DFT results

[r2SCAN+rVV10] GaGeSbSe [P3m1]: distance to the next valence band = 0.23 eV